## one Sb adatom at the A step of Al(111), the step with a square microfacet
RPBE results
remark: the same calculation in r2SCAN+rVV10 missed its lab check on barriers
diffusion barrier for hops on the terrace above the step: 0.209 eV
Ea for hopping along the step foot: 0.361 eV
step-down diffusion barrier via the hopping mechanism, relative to the upper-edge site: 0.437 eV
Schwoebel barrier for hopping over the step edge (descent saddle less terrace saddle): 0.215 eV
activation energy for step descent via the exchange mechanism, starting at the upper edge: 0.496 eV
Ehrlich-Schwoebel (ES) barrier, exchange mechanism, as descent saddle minus terrace saddle: 0.274 eV